DFT results

Formula & Space group & measured & Method & Result \\
\hline
ReAl$_{12}$ & Im$\bar{3}$ & density 3.97 g/cm³ (X-ray) & DFT (r2SCAN) & mass per unit volume 4.05 g cm⁻³; E$_{hull}$ (compound itself excluded from the hull) -23 meV per atom; crystal binding energy relative to isolated atoms 4.03 eV/atom; density of states at the Fermi energy 0.19 per eV per atom \\
NaPt3B & Pm-3m & - & r2SCAN+rVV10 & mass per unit volume 14.13 g cm⁻³; E$_{hull}$ (compound itself excluded from the hull) 174 meV per atom; crystal binding energy relative to isolated atoms 5.45 eV/atom; density of states at the Fermi energy 0.06 per eV per atom \\
Zn2HfS4 & P-3m1 & - & r2SCAN+rVV10 & mass per unit volume 4.87 g cm⁻³; crystal binding energy relative to isolated atoms 4.40 eV/atom \\
TlCuHfSe$_3$ & Cmcm & - & r2SCAN+rVV10 & mass per unit volume 8.15 g cm⁻³; E$_{hull}$ (compound itself excluded from the hull) -16 meV per atom; crystal binding energy relative to isolated atoms 4.54 eV/atom \\
Hf$_2$Se & P$\bar{3}$m1 & - & r2SCAN+rVV10 & mass per unit volume 11.67 g cm⁻³; E$_{hull}$ (compound itself excluded from the hull) 24 meV per atom; crystal binding energy relative to isolated atoms 6.29 eV/atom; density of states at the Fermi energy 0.31 per eV per atom \\
Ag$_3$TaSe$_4$ & P$\bar{4}$3m & - & r2SCAN+rVV10 & mass per unit volume 5.85 g cm⁻³; E$_{hull}$ (compound itself excluded from the hull) 11 meV per atom; crystal binding energy relative to isolated atoms 4.01 eV/atom \\
ScTe$_5$ & Cmcm & - & r2SCAN+rVV10 & mass per unit volume 5.63 g cm⁻³; E$_{hull}$ (compound itself excluded from the hull) 60 meV per atom; crystal binding energy relative to isolated atoms 3.33 eV/atom; density of states at the Fermi energy 0.26 per eV per atom \\
Mg$_2$CuIn$_2$ & I4/mmm & - & DFT (r2SCAN) & mass per unit volume 5.53 g cm⁻³; E$_{hull}$ (compound itself excluded from the hull) 76 meV per atom; crystal binding energy relative to isolated atoms 2.48 eV/atom; density of states at the Fermi energy 0.36 per eV per atom \\
AuSe & C2/m & - & r2SCAN+D4 & mass per unit volume 9.56 g cm⁻³; E$_{hull}$ (compound itself excluded from the hull) -70 meV per atom \\
SrPbSnF6 & P4/nmm & - & r2SCAN+rVV10 & mass per unit volume 6.17 g cm⁻³; E$_{hull}$ (compound itself excluded from the hull) 5 meV per atom; crystal binding energy relative to isolated atoms 4.65 eV/atom \\
Sr$_3$AuH$_5$ & Cmcm & - & DFT (r2SCAN) & mass per unit volume 5.02 g cm⁻³; crystal binding energy relative to isolated atoms 2.88 eV/atom \\
YBiO$_2$Br$_2$ & Pmma & - & DFT-PBEsol & mass per unit volume 6.55 g cm⁻³ \\
NaLiSc$_2$O$_4$ & R$\bar{3}$m & - & DFT (r2SCAN) & mass per unit volume 3.52 g cm⁻³; E$_{hull}$ (compound itself excluded from the hull) 24 meV per atom; crystal binding energy relative to isolated atoms 5.91 eV/atom \\
Cu$_4$TiS$_4$ & I$\bar{4}$2m & - & r2SCAN+rVV10 & mass per unit volume 4.68 g cm⁻³; E$_{hull}$ (compound itself excluded from the hull) -39 meV per atom; crystal binding energy relative to isolated atoms 4.47 eV/atom \\
LaNiBi & P4/nmm & - & r2SCAN+rVV10 & mass per unit volume 9.07 g cm⁻³; E$_{hull}$ (compound itself excluded from the hull) 207 meV per atom; crystal binding energy relative to isolated atoms 4.56 eV/atom; density of states at the Fermi energy 0.37 per eV per atom \\
MgCu$_3$ZnIn & R3m & - & DFT (r2SCAN) & mass per unit volume 7.52 g cm⁻³; E$_{hull}$ (compound itself excluded from the hull) -37 meV per atom; crystal binding energy relative to isolated atoms 3.05 eV/atom; density of states at the Fermi energy 0.17 per eV per atom \\
Ga$_2$Al$_2$SeS$_5$ & Pmc2$_1$ & - & optB86b-vdW & mass per unit volume 3.55 g cm⁻³; E$_{hull}$ (compound itself excluded from the hull) 17 meV per atom \\
BaMg$_2$Al$_2$N$_4$ & Cm & - & DFT (r2SCAN) & mass per unit volume 4.25 g cm⁻³; E$_{hull}$ (compound itself excluded from the hull) 6 meV per atom; crystal binding energy relative to isolated atoms 4.74 eV/atom \\
rock salt KI & - & density 3.1279 g/cm³ (NaCl structure, 295 K), cohesive energy 2.71 eV per atom (NaCl structure) & r2SCAN+rVV10 & mass per unit volume 3.21 g cm⁻³; E$_{hull}$ (compound itself excluded from the hull) -277 meV per atom; crystal binding energy relative to isolated atoms 2.88 eV/atom \\
Cs$_2$S & Pnma & density 4.19 g/cm³ (direct density measurement), cohesive energy 2.74 eV per atom (heats of formation) & r2SCAN+rVV10 & mass per unit volume 4.23 g cm⁻³; E$_{hull}$ (compound itself excluded from the hull) -170 meV per atom; crystal binding energy relative to isolated atoms 2.82 eV/atom \\
YSiCl & Cmcm & - & r2SCAN+rVV10 & mass per unit volume 3.39 g cm⁻³; E$_{hull}$ (compound itself excluded from the hull) 156 meV per atom; crystal binding energy relative to isolated atoms 4.97 eV/atom; density of states at the Fermi energy 0.20 per eV per atom \\
ScTi & P4/mmm & - & DFT (r2SCAN) & mass per unit volume 3.60 g cm⁻³; E$_{hull}$ (compound itself excluded from the hull) 126 meV per atom; crystal binding energy relative to isolated atoms 4.23 eV/atom; density of states at the Fermi energy 0.55 per eV per atom \\
Pb$_3$(AsO$_4$)$_2$ & R$\bar{3}$m & Pb3(AsO4)2 (phase not stated): density 7.8 g/cm³ & DFT (r2SCAN) & mass per unit volume 7.92 g cm⁻³; E$_{hull}$ (compound itself excluded from the hull) 22 meV per atom; crystal binding energy relative to isolated atoms 4.27 eV/atom \\
AlSbO4 & Pnc2 & - & r2SCAN+rVV10 & mass per unit volume 5.88 g cm⁻³; crystal binding energy relative to isolated atoms 5.34 eV/atom \\